Within optB88-vdW, monoclinic In3YLa2S6 (C2/m) is found to have a hole conductivity effective mass (directional harmonic mean) of 0.366 m0. tetragonal InZn4Cu5 (P4/mmm) (under uniaxial strain of +1.6% in the [110] direction, other dimensions fixed) was studied in DFT-r2SCAN, where its electronic density of states near the Fermi level (within about 0.2 eV) equals 0.224 states/eV per atom, its strain energy per atom equals 2.292 meV per atom and its uniaxial stress (+ tensile, − compressive) equals 3.346 GPa. tetragonal Ru2PtNiBa2Ge4 (P-4m2) was studied in rSCAN, where its electronic density of states near the Fermi level (within about 0.2 eV) equals 0.311 states/eV per atom. Within SCAN+rVV10, CdMgS2 (I-42d) (on the lattice of PbMgS2) is found to have a computed band gap of 1.90 eV. Within DFT-r2SCAN, trigonal ReLi4Cs2O6 (P-3m1) is found to have a magnetic moment per atom of 0.08 μB per atom. Within DFT-PBEsol, tetragonal ordered MgSe0.5Te0.5 (P-4m2) is found to have a computed band gap of 1.88 eV. tetragonal Pd5VTe (P4/mmm) was studied in DFT-r2SCAN, where its ΔH_f equals -0.28 eV/atom. orthorhombic ordered CdS0.5Te0.5 (Amm2) was studied in r2SCAN+rVV10, where its mass per unit volume equals 6.143 g/cm3, its mean distance to the closest neighbouring atom equals 2.715 angstrom, its a equals 3.992 angstrom, its b equals 3.930 angstrom, its c equals 13.25 angstrom and its average distance from the Cd site to its first coordination shell equals 2.813 angstrom. LaIrGe2 (Cmcm) was studied in DFT-r2SCAN, where its ΔH_f equals -0.89 eV/atom. Within HISS, triclinic NbMnCdZnO6 (P1) (opposite spins on successive (100) layers) is found to have a max. atomic spin moment m_s of 3.466 μ_B and an energy relative to the FM-initialized state of -0.21 meV per Mn atom. Within DFT-PBEsol, hexagonal PdCoS2 (P-6m2) is found to have a wavenumber of the lowest-lying optical phonon at the Brillouin zone centre (negative if imaginary) of 88.25 cm-1. cubic PtBa4 (Pm-3m) (under biaxial strain of +1.5% in the (001) plane) was studied in r2SCAN+rVV10, where its computed band gap equals 0.00 eV. Within DFT-r2SCAN, rhombohedral MnCrF6 (R-3) is found to have a ΔH_f of -2.92 eV/atom. Within MS-PBEl, monoclinic C10F8N2 (P21/c) (remark: doubtful: it includes the strain energy of another functional's geometry) is found to have a ΔH_f of -0.51 eV/atom. monoclinic C9H3Br2NO2S (C2/c) was studied in HSE12, where its computed band gap equals 4.07 eV. Within PET-OMat-S (machine-learned potential), CsFe2Bi2 (I4/mmm) is found to have a bulk modulus K of 38 GPa.